| crystal | space group | case | method | remark | result | experiment |
|---|---|---|---|---|---|---|
| In3AlN3P | P3m1 | (11-20) surface, 3.5 Å film | DFT-HSE06 | - | CBM depth below vacuum 3.4 eV | - |
| Bi2S2Te | R-3m | sheet, 1 layer | HISS+SOC | - | ionization energy 6.5 eV | - |
| Sc3Zn4Al2 (110) surface | C2/m | 7.7 Å thick film | DFT (LDA) | - | electronic density of states near the Fermi level (within about 0.2 eV) 0.891 states/eV per atom | - |
| Sr4Ir2Cd3In | Cm | - | r²SCAN+SOC | doubtful: it includes the strain energy of another functional's geometry | energy relative to the composition-weighted average of Sr2IrCd2 and Sr2IrIn2 in their C2/m forms -4.072 meV atom⁻¹ | - |
| YScN2 | Pmmm | V_Sc (q = 0) defect (site 2 of 2), pure-element reservoirs, 24-atom supercell | DFT-PBEsol | doubtful | ΔEf 9.9 eV | - |
| CuBiS2 (11-20) surface | R-3m | 8.3 Å thick film | r²SCAN+D4 | - | CBM depth below vacuum 3.4 eV | - |
| In3As2P | Cmc21 | - | GFN1-xTB (tight binding) | - | bulk elastic modulus 58 GPa | - |
| NaP | P212121 | (001) surface, 10.0 Å film | DFT-PBEsol | - | ionization energy 2.7 eV | - |
| Pd2Pt7AuAg | Cm | - | DFT-r2SCAN | - | ΔHf 0.0 eV per atom | - |
| WMoSe4 | P-6m2 | Ga substituting for W, 1 in 4 | DFT-HSE06 | doubtful | M_tot per cell 1 Bohr magnetons | - |
| MoAl2 (001) surface | Cmcm | 11.0 Å thick film | SCAN+rVV10 | - | computed VBM–CBM gap 0.0 eV | bulk MoAl2 (phase not stated): band gap 0 eV (metallic, no gap) |
| In8PAs7 | Cm | - | DFT-HSE06 | - | computed width of the largest electronic gap close to EF 0.463 eV; computed energy of the lowest unoccupied state relative to the highest occupied state 0.463 eV | - |
| Cs5CuAs2 | R-3m | - | DFT-HSE06 | - | computed width of the largest electronic gap close to EF 1.369 eV; computed energy of the lowest unoccupied state relative to the highest occupied state 1.369 eV | - |
| Ru3Ir2NiAl2 | - | (110) film, about 8 Å thick (on the ordered crystal's own axes), with Cu for the outermost Al | DFT-HSE06 | - | computed VBM–CBM gap 0.0 eV | - |
| Au2Ag | I4/mmm | Pt_Ag defect, on 1 of 9 sublattice sites | DFT-r2SCAN | - | a-axis length 2.896 angstrom; c 12.38 angstrom; average of the 12 shortest interatomic distances from the doping site 2.887 angstrom; relative change in volume per atom -0.684 % | - |
| TiVN (11-20) surface | P3m1 | 8.7 Å thick film | optB86b-vdW | doubtful: it includes the strain energy of another functional's geometry | E_surf 3.1 J m⁻² | - |
| Cs5AgBr4 (110) surface | I4/mmm | 10.8 Å thick film | PBEsol+D3 | - | CBM depth below vacuum 1.2 eV | - |
| CaInF6 | - | (001) film, about 13 Å thick, with Br for the outermost F | DFT-PBEsol | - | mean distance to the closest neighbouring atom 2.137 angstrom; thickness t measured between outermost atomic centres 14.04 angstrom; distance from a substituted site to the nearest host atom in the film 2.756 angstrom | - |
| Y3CoTe (110) surface | P21/m | 10.4 Å thick film | DFT-r2SCAN | - | E_surf 1.1 J m⁻² | - |
| Ga7N2P3As2 | P1 | - | DFT-r2SCAN | - | a-axis length 3.715 angstrom; lattice parameter b 6.424 angstrom; c 11.04 angstrom | - |
| TiIrCoAl (110) surface | P4mm | 4.3 Å thick film | DFT-HSE06 | - | work function φ 4.7 eV | - |
| InGaAsSb | Pmm2 | As_Ga (q = 0) defect (site 1 of 3), pure-element reservoirs, 24-atom supercell | DFT-PBEsol | - | ΔEf 1.5 eV | - |
| Co8Ga7Ni | Fd-3m | distant dopant pair | DFT-PBEsol | doubtful: the cells may be in different spin or electronic states, so their differences needn't come from the stated change | E(pair) − E(isolated defects) -0.056 eV | - |
| AgAl | P4/mmm | - | DFT-HSE06 | - | electronic density of states near the Fermi level (within about 0.2 eV) 0.308 states/eV per atom | - |
| BaO6Br2 (010) surface | C2/c | 8.1 Å thick film | DFT-PBEsol | - | ionization energy 7.0 eV | - |
| CaIrGa3 | I4mm | - | DFT-PBEsol | - | a-axis length 4.218 angstrom; c 10.66 angstrom | - |
| CoAg2Cu (11-20) surface | R3m | 4.1 Å thick film | DFT-r2SCAN | - | electronic density of states near the Fermi level (within about 0.2 eV) 0.449 states/eV per atom; spin polarisation near the Fermi level -27.81 %; largest on-site spin moment 2.137 Bohr magnetons | - |
| IrCo4Ni3 | P3m1 | - | DFT-PBEsol | without LO-TO splitting | top zone-centre optical mode 299 cm-1 | - |
| Sr3PtSn3 | P-1 | Na_Sr defect (15-fold site), on 1 of 12 sublattice sites | DFT-HSE06 | - | substitution energy E_sub 1.4 eV | - |
| KCuHfS3 | Cmcm | neutral Cu-on-Hf antisite, 36-atom cell | SOGGA | doubtful: the moment doesn't fit the electron count, so bands are partly filled on this k-mesh | M_tot per cell 0.692 Bohr magnetons; largest on-site spin moment 0.186 Bohr magnetons | - |
| TaNbW2 | P4mm | - | MS2 | - | electronic density of states near the Fermi level (within about 0.4 eV) 0.698 states/eV per atom | - |
| Mg2Zn2SeTe3 | Pm | As_Se defect, on 1 of 4 sublattice sites | r²SCAN+D3(BJ) | - | substitution energy E_sub 2.1 eV | - |